monoclinic HfO2, As_O center, in its lowest form at each charge by DD-r²SCAN (remark: not checked against measurements) => relaxation volume (charge -1, Fermi level at the valence band top) 7.0 Å³, relaxation volume (charge -1, Fermi level at the conduction band bottom) 5.8 Å³, slope of the formation energy with tensile biaxial strain in the (001) plane (charge -1, Fermi level at the valence band top) -406 meV/%, slope of the formation energy with tensile strain under uniaxial stress along [100] (charge -1, Fermi level at the valence band top) -72 meV/%
theta-Al2O3, W_i center, in the lowest form on its migration path by GGA-PBEsol (remark: a rival form or path lies close; not checked against measurements) => relaxation volume (charge +2, Fermi level at the valence band top) 21.3 Å³, relaxation volume (charge +2, Fermi level at the conduction band bottom) 35.6 Å³
rutile GeO2, H_i–V_Ge, in its lowest form at each charge by r²SCAN (remark: not checked against measurements) => relaxation volume (charge -3, Fermi level at the valence band top) 7.5 Å³, relaxation volume (charge -3, Fermi level at the conduction band bottom) -17.1 Å³, slope of the formation energy with tensile biaxial strain in the (001) plane (charge -3, Fermi level at the valence band top) -226 meV/%, slope of the formation energy with tensile strain under uniaxial stress along [100] (charge -3, Fermi level at the valence band top) -60 meV/%
zinc blende SZn, V_Zn center, in its lowest form at each charge by r²SCAN (remark: not checked against measurements) => relaxation volume (charge -2, Fermi level at the valence band top) -9.0 Å³, relaxation volume (charge -2, Fermi level at the conduction band bottom) -27.7 Å³, slope of the formation energy with tensile biaxial strain in the (001) plane (charge -2, Fermi level at the valence band top) 35 meV/%, slope of the formation energy with tensile strain under uniaxial stress along [110] (charge -2, Fermi level at the valence band top) 18 meV/%
rhombohedral AlLaO3 (R-3c), C_i center, in the lowest form on its migration path by HSE (remark: rough, as the host's stress is far from linear; a rival form or path lies close; depends on the cell's size; not checked against measurements) => relaxation volume (charge +4, Fermi level at the valence band top) 21.9 Å³, relaxation volume (charge +4, Fermi level at the conduction band bottom) 16.1 Å³
AlAs, O_i center, in the lowest form on its migration path by HSE (remark: a rival form or path lies close; not checked against measurements) => relaxation volume (charge -2, Fermi level at the valence band top) 2.8 Å³, relaxation volume (charge -2, Fermi level at the conduction band bottom) 9.5 Å³
β-Ga2O3, N_O–N_O, in its lowest form at each charge by DD-r²SCAN (remark: the pair may not be bound; not checked against measurements) => relaxation volume (charge -2, Fermi level at the valence band top) 7.9 Å³, relaxation volume (charge -2, Fermi level at the conduction band bottom) -6.5 Å³, slope of the formation energy with tensile biaxial strain in the (001) plane (charge -2, Fermi level at the valence band top) -162 meV/%, slope of the formation energy with tensile strain under uniaxial stress along [100] (charge -2, Fermi level at the valence band top) -58 meV/%
3C-CSi, Mg_Si center, in its lowest form at each charge by r²SCAN (remark: not checked against measurements) => relaxation volume (charge -2, Fermi level at the valence band top) 8.0 Å³, relaxation volume (charge -2, Fermi level at the conduction band bottom) 8.9 Å³, slope of the formation energy with tensile biaxial strain in the (001) plane (charge -2, Fermi level at the valence band top) -154 meV/%, slope of the formation energy with tensile strain under uniaxial stress along [110] (charge -2, Fermi level at the valence band top) -82 meV/%
wurtzite AlN (P63mc), Re on Al's site, in its lowest form at each charge by r²SCAN (remark: not checked against measurements) => relaxation volume (charge 0) 4.2 Å³, slope of the formation energy with tensile biaxial strain in the (001) plane (charge 0) -160 meV/%, slope of the formation energy with tensile strain under uniaxial stress along [100] (charge 0) -57 meV/%
GaN, H_i–V_Ga, in its lowest form at each charge by r²SCAN (remark: not checked against measurements) => relaxation volume (charge -1, Fermi level at the valence band top) 1.5 Å³, relaxation volume (charge -1, Fermi level at the conduction band bottom) -4.2 Å³, slope of the formation energy with tensile biaxial strain in the (001) plane (charge -1, Fermi level at the valence band top) 16 meV/%, slope of the formation energy with tensile strain under uniaxial stress along [100] (charge -1, Fermi level at the valence band top, minimum over orientations) 0 meV/%, slope of the formation energy with tensile strain under uniaxial stress along [100] (charge -1, Fermi level at the valence band top, maximum over orientations) 16 meV/%
anatase O2Ti, Fe_Ti center, in its lowest form at each charge by DD-r²SCAN (remark: not checked against measurements) => relaxation volume (charge -2, Fermi level at the valence band top) 4.5 Å³, relaxation volume (charge -2, Fermi level at the conduction band bottom) 5.0 Å³
Ni2Si (Pnma), C migration by the interstitial mechanism, at the highest saddle for diffusion within the (100) plane, C next to 4 Ni and 2 Si by r²SCAN (remark: rough, from a coarse k-mesh) => relaxation volume 9.5 Å³